Simulation summary

Crystal, Case, Functional, Remark, Result
"freestanding HfO2 membrane with (111) faces and 5 cation layers, derived from the polar oIII polymorph (Pca2_1)", "polar axis c, with 5 H2O taken up on each face per 45 Å² cell", r²SCAN+rVV10, not checked against measurements, "avg. cation Bader charge, cation layer no. 1 from positive polar face 2.66 e; avg. cation Bader charge, cation layer no. 2 from positive polar face 2.66 e; avg. cation Bader charge, cation layer no. 3 from positive polar face 2.66 e; avg. cation Bader charge, cation layer no. 4 from positive polar face 2.66 e; avg. cation Bader charge, cation layer no. 5 from positive polar face 2.67 e"
"m-Hf0.5Zr0.5O2 (001) slab in vacuum (P21/c, 6 cation layers)", "Hf and Zr in alternate planes, with 1 NH3 taken up on each face per 27 Å² cell", r²SCAN+rVV10, not checked against measurements; sensitive to the arrangement of H, mean Bader charge of the cations in cation layer 1 from the higher-vacuum-level face 2.62 e; mean Bader charge of the cations in cation layer 2 from the higher-vacuum-level face 2.66 e; mean Bader charge of the cations in cation layer 3 from the higher-vacuum-level face 2.66 e; mean Bader charge of the cations in cation layer 4 from the higher-vacuum-level face 2.66 e; mean Bader charge of the cations in cation layer 5 from the higher-vacuum-level face 2.66 e; mean Bader charge of the cations in cation layer 6 from the higher-vacuum-level face 2.61 e